Simulation summary

1. Ti₃Si₂Ge₄ (space group C2): r²SCAN-L (remark: doubtful: it includes the strain energy of another functional's geometry) mixing enthalpy with respect to P6222 TiSi₂ and P6222 TiGe₂ 21.20 meV/atom
2. Ti3Si5Ge (space group C2): r²SCAN-L (remark: doubtful: it includes the strain energy of another functional's geometry) mixing enthalpy with respect to P6222 TiSi₂ and P6222 TiGe₂ 12.88 meV/atom